Simulation summary

Crystal & Space group & System & Theory & Result \\
\hline
CaFeCoC2 & I-4m2 & Sr substituting for Ca, 1 in 5 & r2SCAN+SOC & density of states N(E) averaged over approximately E$_F$ ± 0.4 eV 0.406 states/eV per atom \\
Ag$_5$La$_3$Zn$_6$ & #12 & neutral interstitial C (C$_{\mathrm{i}}$), supercell of 28 atoms & r²SCAN & density of states N(E) averaged over approximately E$_F$ ± 0.4 eV 0.489 states/eV per atom \\
TaW3SSe7 & Cm & - & rVV10 & density of states N(E) averaged over approximately E$_F$ ± 0.4 eV 0.303 states/eV per atom \\
Bi$_2$S$_2$Se & #71 & (010) surface, 5.5 Å thick film & HSE06 & electron affinity (EA) 3.8 eV \\